At the PBEsol ΔSCF on r2SCAN+rVV10 geometries level, a Hf atom (in C10H18HfNO; bonded to O, N and 5 C, and to O of the surface) of the adsorbed product of the step O-Hf(C5H5)(NMe2)2* + iPrOH → O-Hf(C5H5)(NMe2)(OiPr)* + HNMe2 (earlier: HfCp(NMe2)3 binds at O-H and loses NMe2 as HNMe2) on α-cristobalite SiO2(101) with 4.9 single silanols per nm² (coverage 0.61 per nm²) (remark: its lab check passed, but had no case like this; its calibration, in a metal, may not carry over; the product may have lower forms; less sure for a transition metal in a compound) shows a core-level Hf 4f7/2 binding energy (from the vacuum level of the adsorbate-free surface, calibrated to one measured line) of 21.17 eV.

According to r2SCAN+rVV10 with HSE06 band edges, Se on S's site in 3R-MoS2 (space group R3m) (on the 3a site with 3 Mo neighbours at a mean 2.40 Å) has an only stable charge of 0.00 e.

According to optB88-vdW//r2SCAN+rVV10, ethanethiol adsorbed on amorphous Al2O3 surface with an OH density of 7.2 nm⁻² (1.11 nm² cell) (remark: not checked against measurements; one patch of a glass that a learned potential made; the slab has a lower form) has a molecular adsorption energy (negative if bound) of -0.90 eV.

At the r2SCAN+rVV10//rev-vdW-DF2 level, the reaction RuF5* + SiH3* → RuF4* + SiH3F* on Ru/Si-terminated CsCl-type RuSi(110) (remark: the same calculation in rev-vdW-DF2 missed its lab check; the saddle has no imaginary mode on a rigid slab; further bonds break past the saddle) shows an activation barrier from the separately adsorbed reactants of 1.19 eV.

At the ωB97M-V//ωB97X-D3(BJ) level, gaseous NbCl3⁻ (anion of: niobium trichloride) shows a ground-state spin multiplicity of 4.

At the HSE06 level, the N_O–N_O pair in B4 zinc oxide (charge +1, spin 1/2, about C1 symmetry, nucleus: Zn with 3 O at 1.92 to 1.93 Å and 1 N at 2.16 Å, 2.16 Å from the atom with the most spin) (remark: this charge is never the stable one; the isotropic part lacks core polarization) shows a principal ⁶⁷Zn hyperfine value (smallest in size) of 8.85 MHz, a principal ⁶⁷Zn hyperfine value (middle in size) of 9.85 MHz and a principal ⁶⁷Zn hyperfine value (largest in size) of 15.2 MHz.

At the LDA level, antipolar orthorhombic Pbca ZrO2 with a strontium cation fraction of 3.12% and a compensating oxygen-vacancy concentration of 1.56% of O sites (stress-free, one quasi-random Zr31SrO63 cell) (remark: not checked against measurements) shows an energy relative to the polar Pca21 phase of -12.1 meV per formula unit.

According to PBEsol on rescaled r2SCAN geometries, a free-standing 0.8 nm thick (0001) film of hexagonal molybdenum phosphide (space group P-6m2) (5 atomic layers, both faces Mo-terminated, with 5.5 F atoms/nm² adsorbed in an ordered layer on the top face) has a density of states at the Fermi level (per atom of the conductor) of 1.02 states/(eV atom).

According to r²SCAN, a Zn atom (bonded to 4 O at 1.83 to 2.30 Å) in amorphous In-Ga-Zn oxide (In:Ga:Zn = 1:1:2) (defect-free, quenched sample 6) (remark: such values missed their lab check; a learned potential made the glass) has a quadrupole coupling C_Q of ⁶⁷Zn of 42.0 MHz and a field-gradient asymmetry η of 0.51.

According to r²SCAN, a free-standing 2.14 nm diameter [100] nanowire of cubic nickel monoaluminide (space group Pm-3m) (88 atoms per repeat, as Al44Ni44, 300 K, current along the wire) (remark: not checked against measurements; the k-mesh may miscount a channel) has a ballistic conductance (Fermi level shifted by -0.2 eV) of 38.4 G₀, a ballistic conductance (Fermi level shifted by -0.1 eV) of 41.4 G₀, a ballistic conductance (Fermi level shifted by +0.1 eV) of 40.0 G₀ and a ballistic conductance (Fermi level shifted by +0.2 eV) of 40.6 G₀.

At the PBEsol ΔSCF on HSE06 geometries level, a Ge atom (bonded to 1 H at 1.52 Å and 3 Si at 2.41 to 2.42 Å; 0.6 Å into the Si0.75Ge0.25 from the interface) in a stack of SiO2 on strain-relaxed Si0.75Ge0.25(001) (remark: atoms' shifts narrowly missed their lab check; one small model of the interface; the alloy is an ordered stand-in) shows a core-level Ge 2p binding-energy shift (relative to the mean line inside the Si0.75Ge0.25) of 0.17 eV, an initial-state part of the Ge 2p shift (relative to the mean line inside the Si0.75Ge0.25) of -0.12 eV and a final-state (screening) part of the Ge 2p shift (relative to the mean line inside the Si0.75Ge0.25) of 0.29 eV.

At the HSE06 level, an O vacancy near the interface of HfO2 on GaN(0001) (2.5 Å into the amorphous HfO2 from interface 1, the Ga face, (0001), of GaN against HfO2, at a site bonded to 3 Hf, Fermi level at the VBM of GaN, against O2 molecules) (remark: one site in one model; a lower structure may be missing; not checked against measurements) shows a formation energy (charge +2) of -2.03 eV.

At the CCSD(T)//PBE0-D3(BJ) level, the gas-phase reaction Te(OiPr)2 + H2O → Te(OH)(OiPr) + iPrOH (remark: not checked against measurements) shows a reaction enthalpy at 298 K of 18.3 kJ/mol.

According to r²SCAN, boron-doped wurtzite AlN (4.17% of cation sites) ((0001) film at +2% biaxial strain, one quasi-random Al46B2N48 cell, single domain) (remark: the same calculation in r2SCAN+rVV10 missed its lab check) has a piezoelectric constant d33,f of a clamped film (along its normal) of 5.51 pm/V.

According to RPBE//r2SCAN+rVV10, the reaction Ga(acac)2* + F* + Sn(acac)2(g) → Ga(acac)3* + SnF(acac)(g) at a top Ga atom (originally bonded to 5 F) on amorphous-state GaF3 (1.39 nm² cell) (remark: not checked against measurements; a state may be metastable; crowded by its periodic images; one site of one small amorphous model) has a reaction energy of the ligand's uptake of 0.70 eV.

At the transition-state theory on optB88-vdW//r2SCAN+rVV10 level, HfI4 adsorbed on amorphous Si3N4 surface with 4.3 NH2 nm⁻² and 4.3 NH nm⁻² (1.16 nm² cell, gas at 10 Pa) (remark: not checked against measurements; includes a surface proton's move; one patch of a glass that a learned potential made; the slab has a lower form) shows a log10 of the equilibrium fractional coverage by the intact molecule, ignoring reactions (250 °C) of 0.0.

According to HSE06+D3(BJ)//r2SCAN+rVV10, a 2-atom Cu cluster on Si(100)-(2×1), with one NH2 and one H on each dimer, and every NH2 on the same side of the row (lowest form found, unreacted with the surface) (remark: the same calculation in r2SCAN+rVV10 missed its lab check; may include a change of the surface itself; an atom lies within the surface; a much lower form may have been missed; rests on an intact structure that is metastable against reacting with the surface) has a binding energy per atom against free atoms (positive if bound) of 2.25 eV.

At the rev-vdW-DF2 on r2SCAN+rVV10 geometries level, one HF molecule in a-SiN:H with 20 at.% H (Si44N62H26 model) (at one cell's lowest site, centred 1.92 Å from the nearest atom of the undisturbed glass, closest contact H to N 1.45 Å) (remark: not checked against measurements; the glass is a bond-switching model; for the intact gas, which may also react with the glass) shows a solution energy (from the free gas, negative if bound) of -0.72 eV.

At the B2GP-PLYP-D3(BJ)//ωB97X-D3(BJ) level, the gas-phase ion-pair formation e⁻ + AlMe2(NEtMe) → AlMe2⁻ + NEtMe⁺ (rearranged) + e⁻ (remark: not checked against measurements) shows a thermochemical threshold energy at 0 K of 8.41 eV.

At the ωB97M-V//r2SCAN+rVV10 level, adsorbed SiH2I2 on amorphous InGaZnO4 at an OH coverage of 6.9 groups per nm² (coverage 0.86 per nm², reacted: split into SiH2 (on O), I (on Zn) and I (on In), 2 I-Si bonds opened) (remark: not checked against measurements; one small patch, and a learned potential made the glass; the surface is metastable, as it has a lower form; other products may be lower) shows a reactive adsorption energy from the gas (negative if exothermic) of -3.73 eV.

At the r²SCAN level, scandium-doped wurtzite AlN (41.7% of cation sites) ((0001) film at +1% biaxial strain, one quasi-random Al28Sc20N48 cell, single domain) (remark: not checked against measurements) shows a piezoelectric constant e31 of -0.76 C/m², a piezoelectric constant e15 of -0.14 C/m² and a piezoelectric constant e31,f of a clamped film of -3.63 C/m².

At the ωB97X-D3(BJ) level, the gas-phase reaction Al(CH3)3 + Si(OH)(CH3)(OSiH3)2 → Al(OSi(CH3)(OSiH3)2)(CH3)2 + CH4 (second reactant: a molecular model of a silanol beside a methyl; surface modeled: a low-k organosilicate) shows a Al-C distance (reacting bond in the first reactant) of 1.96 Å, a Al-C Mayer bond order (reacting bond in the first reactant) of 1.05, a Hirshfeld charge on the Al in the first reactant of 0.59 e, a H-O distance (reacting bond in the second reactant) of 0.96 Å and a H-O Mayer bond order (reacting bond in the second reactant) of 0.93.

At the r²SCAN level, N on O's site next to a vacancy of In in bixbyite In2O3 (space group Ia-3) (charge +4, C1 symmetry, local vibrational mode: the 4th highest of 6 found about its light atoms) (remark: its lab check passed, but had no case like this; further local modes may be missing) shows a harmonic wavenumber of 765 cm-1 and a harmonic wavenumber (¹⁵N in place of ¹⁴N at the defect's N) of 746 cm-1.

At the ωB97M-V//ωB97X-D3(BJ) level, the gas-phase dissociation CH3CF=CH2⁺ → CH3CCH2 + F⁺ (parent molecule: 2-fluoropropene) (remark: not checked against measurements) shows a dissociation energy at 0 K of 13.41 eV.